DFT results

formula; case; method; remark; mean polar displacement of Ti along a [Å]; mean polar displacement of Ti along b [Å]; mean polar displacement of Ti along c [Å]; ionic polarization from formal charges [μC/cm²]
rutile TiO2 with 2 Al for Ti and 1 O vacancy in 8 formula units; lowest arrangement found, (100) film at +1% biaxial strain, space group P1, the ideal rutile cell's axes; r2SCAN+rVV10; "not checked against measurements; undoped rutile TiO2 comes out much too soft; includes local shifts around the defects"; 0.039; 0.042; 0.048; 13.3